Calculated properties

NaGdCl4 (space group P-1) / r²SCAN+rVV10 and HSE06 / static permittivity: 7.4
Ba3Sr3Bi2N2 (space group P63/mmc) / r²SCAN+rVV10 (remark: without LO-TO splitting) / top optical phonon: 409 cm-1